Computed values

coincidence interface of Ru(0001) with Al-terminated α-Al2O3(0001), domain-matched at 3:1 surface unit cells, 30° twist, Al2O3 carrying strains of -1.6% and -1.6% / DFT (PBEsol) (remark: not checked against measurements; an idealized interface; its electronic or magnetic state is unsure) / work of separation between the interfacial Ru layer and the rest of the Ru 6.54 J/m²